Calculated properties

ωB97X-D3(BJ) gives the initial complex of YCl3 with Al(CH3)3 on the gas-phase ligand-exchange pathway to Y(CH3)Cl2 + Al(CH3)2Cl (singlet) an Y–Cl distance (bond broken in the reaction) of 2.45 Å, a Mayer bond order of the Y–Cl bond broken in the reaction of 0.98, an Al–C distance (bond broken in the reaction) of 1.99 Å, a Mayer bond order of the Al–C bond broken in the reaction of 0.90, an Y–C distance (bond formed in the reaction) of 2.60 Å and a Mayer bond order for the yttrium–carbon bond established in the course of the reaction of 0.38.
ωB97X-D3(BJ) gives gaseous YCl2(NEtMe)⁻ (doublet, anion of: dichloro(ethylmethylamido)yttrium) an yttrium–chlorine distance (centre to ligand) of 2.529 Å, an internuclear separation R(Y–N) of 2.161 Å, a ∠Cl–Y–Cl of 113 °, a θ_min(Cl–Y–N) of 109 ° and a largest angle subtended at Y by Cl and N of 114 °.